Calculated properties

Within MS0, a neutral vacant P site (Va$_{P}$) (site 1 of 6) in monoclinic In$_5$Ga$_3$P$_6$As$_2$ (Pm, No. 6) (32-atom supercell, referenced to the pure elements) (remark: doubtful: it includes the strain energy of another functional's geometry) is found to have an energy of formation of 2.3 eV.

BaAgF5 (P-1) was studied in HISS (remark: doubtful), where its hole effective mass (harmonic mean over directions) equals 8.950 m₀.